DFT results

[LAK on r2SCAN geometries] amorphous Ga2O3, O atom (bonded to 3 Ga; 2.69 Å from the defect) at an O vacancy (charge 0; the missing O was bonded to 3 Ga; nearest metals Ga at 1.6 Å, Ga at 1.6 Å, Ga at 1.9 Å, Ga at 3.4 Å and Ga at 3.5 Å) (remark: such values missed their lab check; a learned potential made the glass): ¹⁷O quadrupole coupling constant (C_Q) = 6.31 MHz
[LAK on r2SCAN geometries] a-InGaZnO4 (cooling rate 3 K/ps), O atom (bonded to 2 In and 2 Ga at 1.86 to 2.16 Å), defect-free, quenched sample 5 (remark: such values missed their lab check; a learned potential made the glass): ¹⁷O quadrupole coupling constant (C_Q) = -2.91 MHz
[LAK on r2SCAN geometries] amorphous In-Ga-Zn oxide (In:Ga:Zn = 3:1:2), O atom (bonded to 3 In and 1 Zn; 3.01 Å from the defect) at interstitial H (charge +1; as a hydroxyl; nearest metals In at 2.6 Å, In at 2.6 Å, In at 2.7 Å, Ga at 2.8 Å and Ga at 2.9 Å) (remark: such values missed their lab check; a learned potential made the glass): ¹⁷O quadrupole coupling constant (C_Q) = 2.07 MHz
[HSE06 on r2SCAN geometries] amorphous In-Ga-Zn-O (In:Ga:Zn = 4:2:3), O atom (bonded to 2 In, 1 Ga and 1 Zn; 3.07 Å from the defect) at an O vacancy holding two H (charge +2; as one H on metal and a hydroxyl; the missing O was bonded to 3 In; nearest metals In at 2.1 Å, In at 2.5 Å, Zn at 2.8 Å, In at 2.9 Å and Zn at 3.4 Å) (remark: such values missed their lab check; a learned potential made the glass): ¹⁷O quadrupole coupling constant (C_Q) = 2.78 MHz
[HSE06 on r2SCAN geometries] amorphous In-Ga-Zn-O (In:Ga:Zn = 5:1:6), O atom (bonded to 2 In and 1 Ga; 3.59 Å from the defect) at an O vacancy (charge 0; the missing O was bonded to 4 In; nearest metals In at 1.5 Å, In at 2.1 Å, In at 2.2 Å, In at 2.6 Å and Zn at 3.7 Å) (remark: such values missed their lab check; a learned potential made the glass): ¹⁷O quadrupole coupling constant (C_Q) = 3.57 MHz
[HSE06 on r2SCAN geometries] amorphous In-Ga-Zn-O (In:Ga:Zn = 2:1:3), O atom (bonded to 4 Zn at 1.94 to 1.97 Å), defect-free, quenched sample 1 (remark: such values missed their lab check; a learned potential made the glass): ¹⁷O quadrupole coupling constant (C_Q) = -1.71 MHz
[r2SCAN] amorphous Ga-Zn oxide (Ga:Zn = 2:1), O atom (bonded to 2 Ga and 1 Zn; 3.10 Å from the defect) at interstitial H (charge +1; as a hydroxyl; nearest metals Ga at 2.4 Å, Zn at 2.5 Å, Ga at 2.7 Å, Ga at 2.8 Å and Zn at 2.8 Å) (remark: such values missed their lab check; a learned potential made the glass): ¹⁷O quadrupole coupling constant (C_Q) = 5.39 MHz, EFG asymmetry parameter η = 0.68
[r2SCAN] amorphous In-Ga-Zn-O (In:Ga:Zn = 10:1:1), O atom (bonded to 3 In at 1.99 to 2.16 Å), defect-free, quenched sample 4 (remark: such values missed their lab check; a learned potential made the glass; the sign means little, as η is near 1): ¹⁷O quadrupole coupling constant (C_Q) = 4.32 MHz, EFG asymmetry parameter η = 0.93
[HSE06 on r2SCAN geometries] amorphous In-Ga-Zn-O (In:Ga:Zn = 1:1:4), O atom (bonded to 2 Ga and 1 Zn; 1.94 Å from the defect) at an O vacancy (charge +2; the missing O was bonded to 1 In, 1 Ga and 2 Zn; nearest metals Ga at 2.0 Å, Zn at 2.1 Å, Zn at 2.6 Å, In at 2.7 Å and Zn at 3.2 Å) (remark: such values missed their lab check; a learned potential made the glass; includes a lasting rearrangement of the glass): ¹⁷O quadrupole coupling constant (C_Q) = 6.55 MHz
[r2SCAN] amorphous In-Ga-Zn-O (In:Ga:Zn = 1:4:1), O atom (bonded to 1 In and 2 Ga; 3.01 Å from the defect) at an O vacancy holding one H (charge -1; as H on metal; the missing O was bonded to 1 In and 2 Ga; nearest metals Ga at 1.4 Å, In at 1.9 Å, Ga at 2.1 Å, In at 3.4 Å and Ga at 3.5 Å) (remark: such values missed their lab check; a learned potential made the glass; metals trap two of the electrons, and in HSE06 such forms are almost never as stable as charge +1): ¹⁷O quadrupole coupling constant (C_Q) = 4.31 MHz, EFG asymmetry parameter η = 0.70
[r2SCAN] amorphous indium gallium oxide with an atomic In:Ga ratio of 1:1, O atom (bonded to 1 In and 2 Ga; 3.70 Å from the defect) at interstitial H (charge -1; as H on metal; nearest metals Ga at 1.6 Å, In at 1.9 Å, Ga at 2.7 Å, In at 2.9 Å and Ga at 3.0 Å) (remark: such values missed their lab check; a learned potential made the glass; usually not the lowest form at this charge): ¹⁷O quadrupole coupling constant (C_Q) = 3.80 MHz, EFG asymmetry parameter η = 0.63
[HSE06 on r2SCAN geometries] amorphous In-Ga-Zn oxide (In:Ga:Zn = 1:1:2), O atom (bonded to 3 Ga; 3.35 Å from the defect) at an O vacancy holding one H (charge -1; as H on metal; the missing O was bonded to 1 In and 2 Zn; nearest metals Zn at 1.6 Å, Zn at 1.9 Å, In at 2.0 Å, Zn at 3.0 Å and Zn at 3.1 Å) (remark: such values missed their lab check; a learned potential made the glass; it may ionize in a larger cell; metals trap two of the electrons, and in HSE06 such forms are almost never as stable as charge +1): ¹⁷O quadrupole coupling constant (C_Q) = 5.56 MHz
[r2SCAN] amorphous In-Ga oxide (In:Ga = 1:2), O atom (bonded to 2 In and 1 Ga; 2.37 Å from the defect) at interstitial H (charge -1; as a hydroxyl; nearest metals In at 2.6 Å, In at 2.7 Å, Ga at 2.9 Å, Ga at 3.0 Å and Ga at 3.2 Å) (remark: such values missed their lab check; a learned potential made the glass; metals trap two of the electrons, and in HSE06 such forms are almost never as stable as charge +1; includes a lasting rearrangement of the glass): ¹⁷O quadrupole coupling constant (C_Q) = 6.51 MHz, EFG asymmetry parameter η = 0.27
[LAK on r2SCAN geometries] am-In2O3, O atom (bonded to 4 In; 3.71 Å from the defect) at interstitial H (charge -1; as a hydroxyl; nearest metals In at 2.6 Å, In at 2.7 Å, In at 3.0 Å, In at 3.2 Å and In at 3.2 Å) (remark: such values missed their lab check; a learned potential made the glass; it may ionize in a larger cell; metals trap two of the electrons, and in HSE06 such forms are almost never as stable as charge +1; includes a lasting rearrangement of the glass): ¹⁷O quadrupole coupling constant (C_Q) = 3.39 MHz
[HSE06 on r2SCAN geometries] amorphous In-Ga-Zn-O (In:Ga:Zn = 1:2:1), O atom (bonded to 1 In, 2 Ga and 1 Zn; 2.91 Å from the defect) at an O vacancy holding one H (charge +1; as H on metal; the missing O was bonded to 3 Ga; nearest metals Ga at 1.7 Å, Ga at 2.7 Å, Zn at 3.2 Å, Ga at 3.3 Å and Zn at 3.5 Å) (remark: such values missed their lab check; a learned potential made the glass): ¹⁷O quadrupole coupling constant (C_Q) = -2.52 MHz
[HSE06 on r2SCAN geometries] amorphous In-Ga-Zn-O (In:Ga:Zn = 1:3:2), O atom (bonded to 2 Ga and 1 Zn; 3.85 Å from the defect) at interstitial H (charge +1; as a hydroxyl; nearest metals Zn at 2.4 Å, Ga at 2.4 Å, In at 2.7 Å, Zn at 3.1 Å and In at 3.1 Å) (remark: such values missed their lab check; a learned potential made the glass): ¹⁷O quadrupole coupling constant (C_Q) = 5.60 MHz
[LAK on r2SCAN geometries] amorphous In-Zn oxide (In:Zn = 5:1), O atom (bonded to 3 In at 2.02 to 2.13 Å), defect-free, quenched sample 2 (remark: such values missed their lab check; a learned potential made the glass): ¹⁷O quadrupole coupling constant (C_Q) = 4.07 MHz
[LAK on r2SCAN geometries] amorphous In-Ga-Zn-O (In:Ga:Zn = 3:2:1), O atom (bonded to 2 In and 1 Ga at 1.89 to 2.18 Å), defect-free, quenched sample 1 (remark: such values missed their lab check; a learned potential made the glass): ¹⁷O quadrupole coupling constant (C_Q) = -2.73 MHz
[LAK on r2SCAN geometries] amorphous In-Ga-Zn oxide (In:Ga:Zn = 3:1:1), O atom (bonded to 1 In and 2 Ga at 1.85 to 2.12 Å), defect-free, quenched sample 3 (remark: such values missed their lab check; a learned potential made the glass): ¹⁷O quadrupole coupling constant (C_Q) = 4.74 MHz
[r2SCAN] amorphous In-Ga-Zn-O (In:Ga:Zn = 2:1:1), O atom (bonded to 4 In; 3.65 Å from the defect) at interstitial H (charge +1; as a hydroxyl; nearest metals Zn at 2.5 Å, In at 2.7 Å, In at 2.8 Å, In at 3.2 Å and In at 3.2 Å) (remark: such values missed their lab check; a learned potential made the glass): ¹⁷O quadrupole coupling constant (C_Q) = 3.30 MHz, EFG asymmetry parameter η = 0.81
[LAK on r2SCAN geometries] amorphous In-Zn oxide (In:Zn = 1:3), O atom (bonded to 4 Zn; 2.72 Å from the defect) at interstitial H (charge -1; as H on metal; nearest metals Zn at 1.7 Å, Zn at 1.7 Å, Zn at 2.6 Å, Zn at 2.6 Å and Zn at 2.7 Å) (remark: such values missed their lab check; a learned potential made the glass; usually not the lowest form at this charge; the sign means little, as η is near 1): ¹⁷O quadrupole coupling constant (C_Q) = -2.29 MHz
[LAK on r2SCAN geometries] amorphous In-Ga-Zn-O (In:Ga:Zn = 4:1:1), O atom (bonded to 2 In and 2 Zn; 2.89 Å from the defect) at interstitial H (charge +1; as a hydroxyl; nearest metals Zn at 2.2 Å, Zn at 2.3 Å, In at 2.7 Å, In at 2.7 Å and In at 2.8 Å) (remark: such values missed their lab check; a learned potential made the glass; includes a lasting rearrangement of the glass): ¹⁷O quadrupole coupling constant (C_Q) = -2.64 MHz
[r2SCAN] amorphous Ga-Zn oxide (Ga:Zn = 1:1), O atom (bonded to 2 Ga and 1 Zn; 2.99 Å from the defect) at interstitial H (charge -1; as a hydroxyl; nearest metals Ga at 2.5 Å, Ga at 2.5 Å, Zn at 2.5 Å, Zn at 2.6 Å and Zn at 2.8 Å) (remark: such values missed their lab check; a learned potential made the glass; metals trap two of the electrons, and in HSE06 such forms are almost never as stable as charge +1): ¹⁷O quadrupole coupling constant (C_Q) = 6.42 MHz, EFG asymmetry parameter η = 0.48
[LAK on r2SCAN geometries] amorphous In-Ga-Zn-O (In:Ga:Zn = 5:1:3), O atom (bonded to 1 In and 2 Zn; to 1 In and 3 Zn without the defect; 3.22 Å from the defect) at an O vacancy holding one H (charge -1; as H on metal; the missing O was bonded to 1 Ga and 2 Zn; nearest metals In at 1.6 Å, In at 1.8 Å, Zn at 1.9 Å, Zn at 3.5 Å and In at 3.6 Å) (remark: such values missed their lab check; a learned potential made the glass; it may ionize in a larger cell; metals trap two of the electrons, and in HSE06 such forms are almost never as stable as charge +1; the sign means little, as η is near 1): ¹⁷O quadrupole coupling constant (C_Q) = 4.17 MHz
[r2SCAN with semicore states] amorphous In-Ga-Zn oxide (In:Ga:Zn = 2:2:1), O atom (bonded to 4 In at 2.07 to 2.32 Å), defect-free, quenched sample 7 (remark: such values missed their lab check; a learned potential made the glass): ¹⁷O quadrupole coupling constant (C_Q) = 1.40 MHz
[r2SCAN with semicore states] amorphous In-Zn oxide (In:Zn = 1:1), O atom (bonded to 3 In and 1 Zn at 2.04 to 2.41 Å), defect-free, quenched sample 4 (remark: such values missed their lab check; a learned potential made the glass): ¹⁷O quadrupole coupling constant (C_Q) = -1.43 MHz
[HSE06 on r2SCAN geometries] amorphous In-Zn oxide (In:Zn = 2:1), O atom (bonded to 1 In and 3 Zn at 1.87 to 2.31 Å), defect-free, quenched sample 1 (remark: such values missed their lab check; a learned potential made the glass): ¹⁷O quadrupole coupling constant (C_Q) = 2.61 MHz
[r2SCAN] amorphous In-Ga-Zn oxide (In:Ga:Zn = 1:3:6), O atom (bonded to 1 In, 1 Ga and 2 Zn; 3.28 Å from the defect) at an O vacancy (charge +2; the missing O was bonded to 1 In and 3 Zn; nearest metals Zn at 2.2 Å, In at 2.4 Å, Zn at 2.8 Å, Ga at 3.0 Å and Zn at 3.0 Å) (remark: such values missed their lab check; a learned potential made the glass): ¹⁷O quadrupole coupling constant (C_Q) = 1.63 MHz, EFG asymmetry parameter η = 0.45